amorphous InGaZnO4, Zn atom (neighbours O at 1.92 and 2.00 Å; H at 1.62 and 1.67 Å; nearest metal Ga at 3.01 Å; 1.62 Å from the defect) at an O vacancy holding two H (charge +1; as two H on metals; the missing O was bonded to 1 Ga and 2 Zn; nearest metals Zn at 1.7 Å, Zn at 2.6 Å, Ga at 3.5 Å, Zn at 3.5 Å and Zn at 3.5 Å) | LAK on r2SCAN geometries (remark: a learned potential made the glass; this form is never the stable one in HSE06) | local s spin magnetization inside the PAW sphere -0.019 electrons | p-electron spin moment of the atom within its PAW sphere 0.041 electrons | d spin density integrated over the atom's PAW sphere 0.057 electrons